DFT results

Q: What does DFT-r2SCAN give for Cu3 Hf1 Zr1 (space group #63)?
A: The mean atoms-in-molecules (AIM) basin volume for Hf is 16.0 Å³, the mean atoms-in-molecules (AIM) basin volume for Zr is 14.7 Å³ and the mean atoms-in-molecules (AIM) basin volume for Cu is 16.3 Å³.

Q: What does r²SCAN+rVV10 give for La6SbTe3S2 (space group C2/m)?
A: The ħω_p (intraband, unscreened) is 2.92 eV, the smallest principal Drude plasma energy ħω_p is 2.20 eV, the ħω of the lowest plasmon is 11.05 eV, the solar absorptivity of the opaque material is 57 %, the visible light transmittance of a 10 nm film is 66 % and the width of the hyperbolic region is 0.08 eV.

Task: estimate the r²SCAN shifted to the HSE06 gap result for F5 Ga1 Zn1 (space group #71).
Answer: threshold energy for direct absorption of 1 per micrometer 7.71 eV, theoretical absorption onset relative to the band gap 1.15 eV, threshold energy for direct absorption of 10 per micrometer 8.27 eV, optical absorption coefficient for vertical transitions at a wavelength of 589 nm 0.00 per μm and ideal solar conversion efficiency of a 0.5 micron thick PV cell without phonon-assisted absorption 0.0 %

Q: What does DFT-r2SCAN give for Al3 Ga1 Mn1 (space group #74)?
A: The 3d-projected local density of states at the Fermi level per eV per manganese atom is 0.69, the 4s-projected local density of states at the Fermi level per eV per gallium atom is 0.045, the 4p-projected local density of states at the Fermi level per eV per gallium atom is 0.15 and the 3p-projected local density of states at the Fermi level per eV per aluminum atom is 0.14.